Calculated properties

Crystal & Symmetry & System & Method & Remark & Result \\
\hline
β-Si$_3$N$_4$(0001) (6.0 OH/nm², 6.0 NH/nm²) & - & ordered monolayer of the silanetriol C18H40O3Si (O-H* + R-Si(OH)3 → O-Si(OH)2R* + H2O, R = octadecyl), 2 molecules per nm², 1 per cell & rev-vdW-DF2 & not checked against measurements; the silanes aren't cross-linked & per-molecule reaction energy ΔE$_r$ (from the uncoated surface and gaseous reactant, ΔE$_r$ < 0 favorable) -2.05 eV; area-normalized reaction energy with respect to the uncoated substrate and the vapor (negative values favorable) -4.1 eV/nm² \\
substitutional Zn on the Sn site in a freestanding puckered SnS monolayer & - & - & r²SCAN+rVV10 with spin–orbit coupling & such values missed their lab check & (0/−2) charge transition level above the VBM 1.95 eV; (0/−2) charge transition level below the CBM -0.16 eV; ε(0/-2) − E$_{vac}$ -3.02 eV \\
Pt & Fm$\bar{3}$m, No. 225 & free-standing (111) nanofilm (thickness 1.13 nm), 5 atomic layers, 300 K, current along [10-1] & DFT-PBEsol & not checked against measurements & Sharvin conductance per unit width 28.8 G₀/nm; Sharvin conductance per unit area 1.97 ×10¹⁵ S/m²; ballistic conductance per unit area relative to bulk 0.922; relative conductivity σ/σ$_{bulk}$ (constant-τ approximation, same τ for both) 0.699 \\
bare Ru(0001) surface & - & Zr atom (bonded to 4 N, and to Ru of the surface) of intact adsorbed Zr(NMe2)4, coverage 0.99 per nm² & r²SCAN ΔSCF on r²SCAN+rVV10 geometries & not checked against measurements; less sure for a transition metal in a compound & core-level Zr 3d5/2 binding-energy shift (relative to Zr bonded to 4 N in gaseous Zr(NMe2)4, after adding the adsorbate-free surface's work function) -0.26 eV; initial-state part of the Zr 3d5/2 shift (relative to Zr bonded to 4 N in gaseous Zr(NMe2)4, after adding the adsorbate-free surface's work function) 2.15 eV; final-state (screening) part of the Zr 3d5/2 shift (relative to Zr bonded to 4 N in gaseous Zr(NMe2)4, after adding the adsorbate-free surface's work function) -2.41 eV \\
aqueous conversion of [Fe(C2H2N3)(H2O)5]⁺ (octahedral, quintet, ligand bound by 1 ring N) to [Fe(C2H3N3)(OH)(H2O)3]⁺ (trigonal bipyramidal, quintet, ligand bound by 1 ring N, protonated at ring N) & - & balanced by liquid water; ligand, in any protonation state: 1,2,4-triazole & ωB97M-V/SMD//B3LYP-D4 with no outer waters & not checked against measurements & standard Gibbs energy difference (products − reactants) at 25 °C 14.7 kJ/mol \\
a bilayer of WSSe (S-W-Se from the bottom) on MoSSe (Se-Mo-S from the bottom) in AbA BaB stacking & - & sites lettered from the bottom, anions in capitals, strained to a common lattice & r²SCAN+rVV10 & not checked against measurements & interlayer separation measured between the facing planes of atoms 3.116 Å; Δφ (electrostatic potential in vacuum, above minus below) 9.3 mV; interlayer shear phonon frequency with the layers treated as rigid 16.7 cm^-1; rigid-layer breathing mode frequency 31.0 cm^-1; net number of electrons transferred per unit area from the lower layer to the upper layer -1.01 ×10¹² cm⁻² \\
gaseous SiMeCl3 & - & name: trichloro(methyl)silane & ωB97M-V//ωB97X-D3(BJ) & - & energy change on structural relaxation of the cation after vertical ionization -0.77 eV \\
the gas-phase reaction SiH3(NHMe) → SiH3 + NHMe & - & - & r²SCAN-D4//PBE0-D3(BJ) & not checked against measurements & enthalpy of bond dissociation at 298 K 365.6 kJ/mol \\
a-InGaZnO (In:Ga:Zn = 4:1:1) & - & In atom (bonded to 6 O; 2.74 Å from the defect) at an O vacancy holding two H (charge +2; as one H on metal and a hydroxyl; the missing O was bonded to 3 In and 1 Zn; nearest metals Zn at 1.9 Å, In at 2.1 Å, In at 2.2 Å, In at 2.4 Å and In at 3.6 Å) & DFT-r2SCAN & such values missed their lab check, which had only other elements; a learned potential made the glass & C_Q(¹¹⁵In) 134 MHz; electric field gradient asymmetry parameter 0.88 \\
interstitial P in the Al(111) subsurface & - & 2.0 P atoms/nm², most stable site 2.15 to 4.3 Å deep & rev-vdW-DF2 & a host atom moved far off its site; metastable, as a structure with a displaced host atom lies lower & maximum displacement of the host atoms 1.43 Å; host deformation energy 1.74 eV \\
IrSi & Pnma, No. 62 & substitutional Ir on the Si sublattice paired with a single Si vacancy & DFT-r2SCAN & this method missed its lab check on diffusion in compounds; the perfect crystal would probably distort at 0 K; the crystal distorts easily, so it may depend on the cell; may not be converged with the cell's size & total diffusion barrier along the b axis including defect formation, at stoichiometry and 300 °C 4.04 eV \\
intrinsic stacking fault (ISF) on (111) in random fcc Ag$_{0.917}$Sn$_{0.083}$ & - & without segregation & DFT-r2SCAN & rough & expansion perpendicular to the fault plane 0.02 Å \\
bare monoclinic HfO2(-111) & - & ordered monolayer of the thiol C11H24OS (R-SH → RS* + H*, R = 11-hydroxyundecyl, H* on a surface anion) & rev-vdW-DF2 & not checked against measurements; a small difference, which magnifies errors; at one density or more, protons moved, so the layer isn't quite the equation's product & differential reaction energy per molecule from 2.29 to 4.58 molecules/nm² (negative = favorable) -1.8 eV \\
CO adsorbed on Mo(110) with an C precoverage of 8.9 nm⁻² & - & 1.12 nm² cell & rev-vdW-DF2 & this method missed its lab check on clean surfaces; the surface itself rearranges; the layer rearranges into a higher form than its reference, and a lower one may exist; the layer has a lower arrangement that the search missed; may include a further rebuilding of the surface & E$_{ads}$ (negative if bound) -2.35 eV; adsorption energy difference from the bare surface (positive if weaker) -0.38 eV \\
isolated Rh⁰–Ta⁰ atom pair & - & lowest electronic state found, classical scattering by the repulsive part of the potential, Ta striking Rh at rest, by laboratory energy & scalar-relativistic r²SCAN & not checked against measurements & nuclear stopping power per unit atomic number density at 276 eV 599 eV Å²; nuclear stopping power per unit atomic number density at 828 eV 1230 eV Å²; nuclear stopping power per unit atomic number density at 2758 eV 2460 eV Å²; nuclear stopping power per unit atomic number density at 8275 eV 4180 eV Å² \\
In-Zn-O in the amorphous phase (In:Zn at. ratio 5:1) & - & O atom (bonded to 4 In; 3.28 Å from the defect) at an O vacancy (charge 0; the missing O was bonded to 1 In and 2 Zn; nearest metals In at 1.7 Å, Zn at 1.7 Å, Zn at 2.6 Å, In at 3.5 Å and In at 3.6 Å) & LAK on r²SCAN geometries & such values missed their lab check; a learned potential made the glass & ¹⁷O quadrupole coupling C_Q (eQV_zz/h) -2.17 MHz \\
gas-phase ion-pair formation e⁻ + MnMe(CO) → Mn(CO)⁺ + CH3⁻ + e⁻ & - & - & PBE0-D3(BJ)//ωB97X-D3(BJ) & not checked against measurements; a structure keeps a stray imaginary mode & thermochemical onset at 0 K 9.12 eV \\
bare W(110) & - & reaction MoCl5 → MoCl4* + Cl* at a full inhibitor layer of C6H6 (bound by C6H6 → C6H5* + ½ H2; 2.7 per nm²), 1.48 nm² cell & optB88-vdW//r²SCAN+rVV10 & not checked against measurements; the inhibitors move aside, over an unknown barrier; the top may be a constrained point on the way into the layer & apparent barrier (transition state vs. separated reactants) 0.05 eV; ΔE‡ shift of the TS level by the inhibitor (inhibited − uninhibited, best site on each) 6.04 eV \\
gas-phase reaction WF5(NHMe) → WF5 + NHMe & - & - & PBE0-D3(BJ) & not checked against measurements & enthalpy of bond dissociation at 298 K 312.6 kJ/mol; reaction entropy ΔS$_r$ (298 K, 1 bar) 199 J/(mol K) \\
wurtzite ZnO co-doped with Li (4.17% of cation sites) and Ga (4.17% of cation sites) & - & stress-free, one quasi-random Zn44Li2Ga2O48 cell & DFT-HSE06 & this method missed its lab check & calculated band-gap energy (counting any defect levels) 2.51 eV \\
rupture of the Si–O bond of SiH(SiH$_3$)$_2$-OH, a molecular model of silicon, by H$_3$PO$_4$ in aqueous medium & - & 3 further explicit waters, etchant at 1 mol/L, direct path with no adduct & PBE0-D3(BJ)/SMD//B3LYP-D4 & this method missed its lab check; the change with temperature is unreliable & decadic logarithm of the Eyring–Polanyi rate per bond in s⁻¹ at 80 °C with etchant at 1 mol dm⁻³ 2.9; decadic logarithm of the Eyring–Polanyi rate per bond in s⁻¹ at 160 °C with etchant at 1 mol dm⁻³ 2.9 \\
vacancy-compensated Sr-doped Pca2₁ ZrO$_2$, Sr on 3.12% of cation sites and vacancies on 1.56% of O sites & - & (001) film at 0% biaxial strain, one quasi-random Zr31SrO63 cell, lowest unconstrained path found for polarization reversal in 32 formula units & DFT-PBEsol & not checked against measurements & ΔE$_{sw}$ (switching barrier) 28.6 meV per formula unit \\
clean Cu(111) vs. amorphous SiO$_2$ with 4.1 OH/nm² & - & initial uptake of Hf(NO3)4 with no inhibitor, precursor at 10 Pa & transition-state theory on rev-vdW-DF2//r²SCAN+rVV10 (no better than guessing on published processes) & this method missed its lab check on sticking probabilities; first steps on ideal surfaces, not a film's selectivity; one patch of a glass that a learned potential made; the slab has a lower form; this approach missed its lab check on selectivity; uptake on Cu(111) may be too high & log10(R_Cu(111)/R_SiO$_2$) for uptake at 150 °C 4.7; log10(R_Cu(111)/R_SiO$_2$) for uptake at 250 °C 5.0; log10(R_Cu(111)/R_SiO$_2$) for uptake at 350 °C 5.2 \\
tetragonal (P42/nmc) Hf0.5Zr0.5O2 with Sc on 6.25% of the cation sites, compensating vacancies on 1.56% of the O sites and uncompensated vacancies on 1.56% of the O sites & - & stress-free, one quasi-random Hf15Zr15Sc2O62 cell & DFT-PBEsol & not checked against measurements & shortest axis of the pseudocubic unit cell 5.060 Å; intermediate pseudocubic lattice constant 5.062 Å; largest of the three pseudocubic cell lengths 5.150 Å \\
wurtzite AlN with Lu on 33.3% of the cation sites & - & (0001) film at +2% biaxial strain, one quasi-random Al32Lu16N48 cell & DFT (LDA) & not checked against measurements & longitudinal sound velocity v$_{33}$^D 6.37 km/s \\
gas-phase reaction Ir(iPr-amd)(chd) → Ir(iPr-amd) + chd & - & chd: 1,3-cyclohexadiene, iPr-amd: N,N'-diisopropylacetamidinato & ωB97M(2)//PBE0-D3(BJ) & not checked against measurements & enthalpy of bond dissociation at 298 K 441.2 kJ/mol \\
GaSb & F$\bar{4}$3m, No. 216 & B substituting for Ga at the (110) antiphase boundary, charge 0 & r²SCAN (VASP) & - & Bader charge of B at the site nearest the fault plane -0.4 e; closest boron–gallium contact at the position nearest the plane of the fault 2.155 Å; off-center displacement of B at the site closest to the fault plane 0.09 Å; Bader charge on B in the bulk-like region far from the fault -0.3 e; distance from B to its nearest Sb neighbor in the bulk-like region far from the fault 2.363 Å; off-site shift Δr(B) at a site remote from the fault 0.01 Å \\
wurtzite AlN co-doped with Mg (8.33% of cation sites) and Si (8.33% of cation sites) & - & (0001) film at 0% biaxial strain, one quasi-random Al40Mg4Si4N48 cell & DFT-r2SCAN & the same calculation in r2SCAN+rVV10 missed its lab check & ion-clamped dielectric constant perpendicular to c 4.20; ε$_{zz}$^∞ (z ∥ c) 4.40 \\
a-SiO$_2$ (4.1 OH/nm²) & - & reaction Mo(CO)6 → Mo(CO)5* + CO at a full inhibitor layer of methanesulfonic acid (bound by MeSO3H + OH* → CH3SO3* + H2O; 3.4 per nm²), 1.45 nm² cell, gas at 10 Pa & transition-state theory on r²SCAN+rVV10 & not checked against measurements; one patch of a glass that a learned potential made; the slab has a lower form; with estimated vibrations & log10 A (s⁻¹), reaction from the adsorbed state, 250 °C 12.1; log10 of the rate constant from the adsorbed state in s⁻¹ at 250 °C -7.2 \\
NaCl-type MgO–BeO superlattice with (001) orientation & - & 4 and 2 cation planes in turn, stress-free, space group Pmn21, pseudocubic axes a ≤ b & DFT (LDA) & the same calculation in PBEsol on the r2SCAN+rVV10 structure missed its lab check; the rock-salt cell is probably only metastable & a-axis high-frequency permittivity ε$_∞$ 3.17; ion-clamped dielectric constant along b 3.17; high-frequency relative permittivity parallel to the c axis 3.19 \\
NbI$_3$ & P6$_3$/mcm, No. 193 & - & rev-vdW-DF2 & has imaginary modes; open d shells are described poorly without a U & phonon cutoff frequency ν$_{max}$, excluding LO–TO splitting 202 cm^-1; ZPE 0.018 eV per atom; S$_{vib}$ at 298 K per mole of formula units 194.5 J/(mol K) \\
MoSi$_2$ & I4/mmm, No. 139 & free-standing (101) nanofilm (thickness 0.59 nm), 6 atomic layers, both faces Si-terminated and cut 0.99 Å above the next Mo layer, with 7.4 H atoms/nm² adsorbed in an ordered layer on the top face, 300 K, current along [010] & RPBE on rescaled r²SCAN geometries & not checked against measurements & ballistic conductance per width G/W at -0.2 eV relative to the Fermi level 3.20 G₀/nm; ballistic conductance per width G/W at -0.1 eV relative to the Fermi level 3.07 G₀/nm; ballistic conductance per width G/W at +0.1 eV relative to the Fermi level 3.66 G₀/nm; ballistic conductance per width G/W at +0.2 eV relative to the Fermi level 3.07 G₀/nm \\